Computed values

PBEsol predicts that Σ5 (310)[001] symmetric tilt grain boundary in fcc Ag (remark: the same calculation in r2SCAN missed its lab check) has an excess energy of the grain boundary per unit area of 0.659 J m⁻².